Computed values

When Sr5P8(010) [C2/m, no. 12] is calculated with DFT-r2SCAN, the γ_surf is 0.7 J/m².